First-principles data

At the HSE06 + SOC level, Al0.1875Ga0.8125N/Al0.5Ga0.5N on Al0.1875Ga0.8125N(0001) (remark: this method failed a lab check: barrier for holes) shows a VBO (first layer relative to the second layer) of 0.238 eV.
According to r²SCAN+rVV10, a film of I4/mcm SrS₂ (112) on P6₃/mmc WSe₂ (0001) has a work of separation W_sep of 0.408 J/m^2, a minimum distance across the interface d_min of 2.97 angstrom and an interfacial dipole shift of -0.134 eV.
At the r²SCAN+rVV10 level, a film of Fm-3m Ir (100) on P-4m2 AlInAs₂ (100) [zincblende (110)], fit 3 (remark: this method failed a lab check: work of separation) shows a work of separation W_sep of 3.61 J/m^2.
At the r2SCAN level, ordered TiSb₀.₅P₀.₅ (space group P6₃/mmc, hexagonal) shows a magnetic moment of 0.00 Bohr magnetons per atom.
According to HSE06, In5 Se8 Tl3 (space group P422, tetragonal) has a calculated Eg^dir of 0.98 eV and a calculated band-gap energy (incl. SOC) of 0.82 eV.
According to r²SCAN+rVV10 with HSE06 band edges, Pa-3 RuTe2(111) on P63/mmc WSe2(0001) has a VBO (film relative to the substrate) of -0.691 eV and a CBO (film relative to the substrate) of -1.41 eV.
According to r2SCAN, Ag deposited on GaAs (001) has a specific interfacial energy of 0.986 J/m^2.
According to r²SCAN+rVV10, a film of Cmcm YGe₃ (021) on F-43m SiGe (110) (remark: this method failed a lab check: work of separation) has a work of separation W_sep of 1.77 J/m^2.
At the r²SCAN+rVV10 level, a film of P6₃/mmc WSe₂ (0001) on P6₃/mmc BaNiO₃ (10-10) shows a work of separation W_sep of 0.354 J/m^2, a minimum distance across the interface d_min of 3.42 angstrom and an interfacial dipole shift of 0.367 eV.
At the HSE06 + SOC level, the interface of Si₁₋ₓGeₓ (x = 0.59375) with Si₁₋ₓGeₓ (x = 0.25), pseudomorphic on Si₀.₇₅Ge₀.₂₅(001) shows a CBO (second layer relative to the first layer) of -0.167 eV, a VBO (first layer relative to the second layer) of 0.353 eV, a calculated energy gap of the first layer of 0.834 eV and a calculated energy gap of the second layer of 1.02 eV.
At the r²SCAN+rVV10 with HSE06 band edges level, I-42d CuInS2(110) on Pnma La2TiO5(001) shows a VBO (film relative to the substrate) of 2.46 eV and a CBO (film relative to the substrate) of -1.44 eV.
At the r2SCAN level, BaGe₆ deposited on Si (001) shows a specific interfacial energy of 0.389 J/m^2.
At the r²SCAN+rVV10 with HSE06 band edges level, Pnma GaO2H(100) on P63/mmc MoTe2(0001) shows a VBO (film relative to the substrate) of -3.53 eV and a CBO (film relative to the substrate) of 0.782 eV.
According to r²SCAN+rVV10, a film of R-3c GaF₃ (10-14) on Ia-3 Sc₂O₃ (110) has a work of separation W_sep of 2.04 J/m^2, a minimum distance across the interface d_min of 1.88 angstrom and an interfacial dipole shift of 4.24 eV.
According to r²SCAN+rVV10, F-43m CdTe(110) on I41/a HfGeO4(112), fit 4 has a work of separation W_sep of 0.625 J/m^2, a minimum distance across the interface d_min of 2.19 angstrom and an interfacial dipole shift of -0.945 eV.
At the r²SCAN+rVV10 level, a film of I4₁/amd TaBO₄ (100) on P6₃/mmc MoTe₂ (0001) shows a work of separation W_sep of 0.359 J/m^2, a minimum distance across the interface d_min of 3.22 angstrom and an interfacial dipole shift of 0.0375 eV.